Computed values

crystal, space group, case, experiment, method, remark, result
GeSnSTe, R3m, +1.8% shear strain between [11-20] and [0001], -, hybrid DFT (HSE06), -, theoretical smallest direct gap 0.622 eV; energy relative to the unstrained cell 0.086 meV/atom; shear stress 0.563 GPa
LaCN2Cl, P21/m, (001)-plane biaxial strain: -1.2%, -, HSE06@PBE, -, theoretical smallest direct gap 5.627 eV
tin(II) selenide (SnSe), I4/m, -, "SnSe (orthorhombic, Pnma): smallest direct gap 1.2 eV (300 K)", MS2, -, theoretical smallest direct gap 1.334 eV
MgBe3Ge4P8, C2, (001)-plane biaxial strain: -2.25%, -, DFT (r2SCAN), -, theoretical smallest direct gap 1.049 eV
C6H18BGaO, P21/c, -, -, HSE06+D3, -, theoretical smallest direct gap 6.849 eV
C32H30O8S2, P-1, under 0.5 GPa, -, M05-2X, -, theoretical smallest direct gap 3.306 eV
Sr2HfPtO6, Fm-3m, under 5 GPa, -, DFT-PBEsol, -, theoretical smallest direct gap 2.116 eV
CaAl2As2, R-3m, -, -, hybrid DFT (HSE06), -, theoretical smallest direct gap 1.594 eV
cubic potassium metaniobate, -, under 16 GPa, -, WC, -, theoretical smallest direct gap 2.285 eV
MgHgZn2S3Se, Cm, -, -, RS-DDH, -, theoretical smallest direct gap 2.316 eV
SrHfTeO6, P312, -, -, WC, -, theoretical smallest direct gap 2.948 eV
K2LiGaF6, Fm-3m, under 7.5 GPa, -, hybrid DFT (HSE06), -, theoretical smallest direct gap 9.483 eV
Cs3NaPd2H4, Amm2, -, -, hybrid DFT (HSE06), -, theoretical smallest direct gap 1.246 eV
MgLa2GeO6, R-3, -, -, vdW-DF-cx, -, theoretical smallest direct gap 4.554 eV
PdGeS2Se, C2/m, -0.75% biaxial strain in the (010) plane, -, DFT (LDA), -, theoretical smallest direct gap 1.087 eV
Ruddlesden–Popper Sr3Ti2O7, I4/mmm, (100)-plane biaxial strain: +1.5%, -, hybrid DFT (HSE06), -, "theoretical smallest direct gap 3.718 eV; energy relative to the unstrained cell 5.087 meV/atom; mean in-plane stress, positive in tension 4.449 GPa"
SO3, P21/c, -, -, rev-vdW-DF2, -, theoretical smallest direct gap 5.137 eV
Mg3WN4, C2/m, (001)-plane biaxial strain: +1%, -, hybrid DFT (HSE06), -, "theoretical smallest direct gap 3.829 eV; hole mass (harmonic mean over directions) 0.824 m_e; energy relative to the unstrained cell 0.827 meV/atom; mean in-plane stress, positive in tension 1.125 GPa"
Mg6GeO8, Fm-3m, (001)-plane biaxial strain: -1.6%, -, r²SCAN+rVV10, -, theoretical smallest direct gap 5.239 eV
La2TaNbO8, C2, (100)-plane biaxial strain: +1.6%, -, PBE0, -, theoretical smallest direct gap 6.435 eV
HgCd3Se2Te2, R3m, -, -, hybrid DFT (HSE06), -, theoretical smallest direct gap 0.610 eV
SnSi4O9, C2, under 6 GPa, -, GW (G0W0@r²SCAN), -, theoretical smallest direct gap 5.392 eV
cubic monocalcium silicate perovskite, -, under 9 GPa, -, DD-r²SCANH, -, theoretical smallest direct gap 9.039 eV
RbNbS3, Amm2, in the KNbS3 lattice, -, DFT (r2SCAN), doubtful: it relaxed to a cell whose proportions differ from the given one's by over 8%, theoretical smallest direct gap 1.447 eV